DFT results

V (Im-3m, #229), migration of the Cl interstitial, in 1 bar HCl + 1 bar H2, dilute limit assumed, compound phases excluded / r2SCAN + harmonic transition-state theory (remark: not checked against measurements; run without spin, though r2SCAN would give the crystal moments) / log₁₀ of the permeability Φ (atoms m⁻¹ s⁻¹) at 100 °C -15.7 / log₁₀ of the permeability Φ (atoms m⁻¹ s⁻¹) at 400 °C -1.1 / log₁₀ of the permeability Φ (atoms m⁻¹ s⁻¹) at 800 °C 5.7
Ti5Si3 (P63/mcm), Br migration by the interstitial mechanism, in the fastest direction, along [001], under 1 bar of Br2, as if the solution stayed dilute and no compound formed / RPBE + harmonic transition-state theory on rescaled r2SCAN geometries and vibrations (remark: not checked against measurements; one saddle of the network is mostly a move of host atoms, with an assumed prefactor) / log₁₀ of the permeability Φ (atoms m⁻¹ s⁻¹) at 100 °C -22.5 / log₁₀ of the permeability Φ (atoms m⁻¹ s⁻¹) at 400 °C -5.2 / log₁₀ of the permeability Φ (atoms m⁻¹ s⁻¹) at 800 °C 2.9
Ni3Al intermetallic (Pm-3m, #221), migration of the N interstitial, at 1 bar N2, assuming a dilute solution and no compound formation / r2SCAN+rVV10 + harmonic transition-state theory on rescaled r2SCAN geometries and vibrations (remark: not checked against measurements; run without spin, though r2SCAN would give the crystal moments; beyond the dilute limit, so only a formal value) / log₁₀ of the permeability Φ (atoms m⁻¹ s⁻¹) at 100 °C -8.2
ZrC (zirconium carbide) (Fm-3m, #225), migration of the B interstitial, in 1 bar B2H6 + 1 bar H2, dilute limit assumed, compound phases excluded / PBEsol + harmonic transition-state theory on rescaled r2SCAN geometries and vibrations (remark: not checked against measurements) / log₁₀ of the permeability Φ (atoms m⁻¹ s⁻¹) at 100 °C -11.7 / log₁₀ of the permeability Φ (atoms m⁻¹ s⁻¹) at 400 °C 5.8 / log₁₀ of the permeability Φ (atoms m⁻¹ s⁻¹) at 800 °C 14.0
TaN (tantalum nitride) (P-62m, #189), migration of the I interstitial, I on the N site with that atom kicked out in the ground state, along the fastest diffusion direction, [001], at 1 bar I2, assuming a dilute solution and no compound formation / r2SCAN+rVV10 + harmonic transition-state theory on rescaled r2SCAN geometries and vibrations (remark: not checked against measurements; the small cell strains the interstitial, raising its energy; the small cell strains the saddle, raising its energy; one saddle of the network is mostly a move of host atoms, with an assumed prefactor; a lower path may have been missed) / log₁₀ of the permeability Φ (atoms m⁻¹ s⁻¹) at 100 °C -208.1 / log₁₀ of the permeability Φ (atoms m⁻¹ s⁻¹) at 400 °C -107.9 / log₁₀ of the permeability Φ (atoms m⁻¹ s⁻¹) at 800 °C -61.4
RhAl (Pm-3m), I migration by the interstitial mechanism, under 1 bar each of HI and H2, as if the solution stayed dilute and no compound formed / PBEsol + harmonic transition-state theory on rescaled r2SCAN geometries and vibrations (remark: not checked against measurements; the small cell strains the interstitial, raising its energy; the small cell strains the saddle, raising its energy) / log₁₀ of the permeability Φ (atoms m⁻¹ s⁻¹) at 100 °C -150.4 / log₁₀ of the permeability Φ (atoms m⁻¹ s⁻¹) at 400 °C -75.9 / log₁₀ of the permeability Φ (atoms m⁻¹ s⁻¹) at 800 °C -41.3
Mo2C (molybdenum carbide) (Pbcn, #60), migration of the O interstitial, direction of maximum diffusivity [001], in O2 at 1 bar, extrapolated from infinite dilution, compound phases not considered / r2SCAN+rVV10 + harmonic transition-state theory on rescaled r2SCAN geometries and vibrations (remark: not checked against measurements; the lowest interstitial has a host atom off its site, which may take a high barrier to reach; in the undisturbed crystal it would dissolve less, bind to vacancies more strongly and perhaps move faster; reaching this path from the most stable site may cost more) / log₁₀ of the permeability Φ (atoms m⁻¹ s⁻¹) at 800 °C 15.8